DFT results

CrEuF₅ in #14 by r2SCAN+U → calculated band gap 0.00 eV
C₄H₁₂F₂Ga₂N₂O₈P₂ in #2 by r2SCAN+rVV10 → calculated band gap 5.54 eV
Ni2Pt in P-1 by HSE06 → calculated band gap 0.00 eV
Ta5Ru6Sn in P2/m by r2SCAN → calculated band gap 0.00 eV